First-principles data

Crystal, Symmetry, System, Functional, Result
double perovskite NaLaMgTeO₆, -, p-type conduction, HSE06 + SOC, Seebeck coefficient α for a doping density of 1e+18/cm³ at 300 K 703 μV K⁻¹; Seebeck coefficient α for a doping density of 1e+19/cm³ at 300 K 505 μV K⁻¹; Seebeck coefficient α for a doping density of 1e+20/cm³ at 300 K 310 μV K⁻¹; Seebeck coefficient α for a doping density of 1e+21/cm³ at 300 K 138 μV K⁻¹
Ti3TaC4, Pm-3m, -, r2SCAN meta-GGA, intrinsic resistivity at 300 K 14.0 uOhm cm
Ag2 Al1 Ga1 Se4, "I4̄, No. 82", conduction electrons, HSE06 + SOC, peak relaxation-time-normalized power factor at 300 K 1.5 ×10¹⁰ W/(m K² s); peak relaxation-time-normalized power factor at 600 K 4.2 ×10¹⁰ W/(m K² s); peak relaxation-time-normalized power factor at 900 K 7.5 ×10¹⁰ W/(m K² s)
KMgBi, P4/nmm, holes, HSE06 + SOC, Seebeck coefficient α for a doping density of 1e+18/cm³ at 600 K 450 μV K⁻¹; Seebeck coefficient α for a doping density of 1e+19/cm³ at 600 K 312 μV K⁻¹; Seebeck coefficient α for a doping density of 1e+20/cm³ at 600 K 129 μV K⁻¹; Seebeck coefficient α for a doping density of 1e+21/cm³ at 600 K 59 μV K⁻¹